Simulation summary

Compound  Symmetry  Method  Remark  Net magnetic moment [μB/atom]
LuNiGa5  P4/mmm  r2SCAN meta-GGA  -  0.0
TmAuSi  P-6m2  r2SCAN meta-GGA  4f moments left out  0.0
Th2Zn3Sb3N2  Imm2  r2SCAN meta-GGA  -  0.0
ThCr2Si2-type LaCo2Si2  -  r2SCAN meta-GGA  -  0.0
GeSe  R-3m  r²SCAN+D4  -  0.0
α-ZnP2O6  C2/c  r2SCAN meta-GGA  -  0.0
Zn(OH)2·H2O  P21/m  r²SCAN+rVV10  -  0.0
ZrGeTe  Cmcm  DFT (PBE)  -  0.0
YMg2Si2  P4/mmm  DFT-LDA  -  0.0
CuZn3Te4  P-43m  DFT (PBE)  -  0.0
LiIO3  R-3  HSE06+D3  -  0.0
NaAs4O6I  P6/mmm  r²SCAN+rVV10  -  0.0
AcBeGe  P-6m2  r2SCAN meta-GGA  -  0.3
HoSe3  Cmcm  vdW-DF-cx  4f moments left out  0.0
NaBaH3  Pm-3m  r²SCAN+rVV10  -  0.0
Rb2Pt3Tl4Pb  P6/mmm  r2SCAN meta-GGA  -  0.0
LiRhSe2  P-3m1  r2SCAN meta-GGA  -  0.0
LiBiZrF8  I-4  BEEF-vdW  -  0.0
Ra2RuH6  Fm-3m  r²SCAN+rVV10  -  0.0
TlSbO2  I-4  r²SCAN+rVV10  -  0.0
Li3GaGeO5  C2/m  r2SCAN meta-GGA  -  0.0
YNiSb  F-43m  r2SCAN meta-GGA  -  0.0
La2GdAcO6  P2_1  r2SCAN meta-GGA  the magnetic order is undecided  0.7
NaNi2As2  C2/m  r2SCAN meta-GGA  -  0.0